ordered Ba$_{0.5}$Sr$_{0.5}$O in Cmmm / optPBE-vdW / ΔH$_f$ -2.76 eV/atom
GaAl$_3$BAs$_5$ in R3m / DFT (LDA) (remark: doubtful: it includes the strain energy of another functional's geometry) / ΔH$_f$ -0.21 eV/atom
ordered Si$_{0.5}$Ge$_{2.5}$C$_2$ in Cm / DFT (LDA) / ΔH$_f$ 0.42 eV/atom
ZrNb2V3Ir2 in C2 / AM05 (remark: doubtful: it includes the strain energy of another functional's geometry) / ΔH$_f$ -0.39 eV/atom
AgBSe$_2$ in I$\bar{4}$2d / PET-MAD-S 1.6+D3(BJ) (machine-learned potential) / ΔH$_f$ -0.14 eV/atom
Ba$_2$SrAu$_3$In$_9$ in Fmm2 / DFT (PBEsol) / ΔH$_f$ -0.50 eV/atom
W$_3$Si$_4$ in I4/mmm / hybrid DFT (HSE06) (remark: doubtful: it includes the strain energy of another functional's geometry) / ΔH$_f$ -0.31 eV/atom
FeAgO$_4$ in I4$_1$/a / AM05 (remark: doubtful: it includes the strain energy of another functional's geometry) / ΔH$_f$ -0.57 eV/atom
Cs$_6$BiSbTe$_6$ in R3m / MACE-MPA-0+D3(BJ) (machine-learned potential) / ΔH$_f$ -0.77 eV/atom
Ta$_2$Nb$_4$MoC$_7$ in R$\bar{3}$m / DFT (PBEsol) / ΔH$_f$ -0.55 eV/atom
CsCl-type VRu / OFR2 (remark: doubtful: it includes the strain energy of another functional's geometry) / ΔH$_f$ -0.24 eV/atom
PbCdSn$_2$Se$_4$ in Pmmm / MS-PBEl / ΔH$_f$ -0.40 eV/atom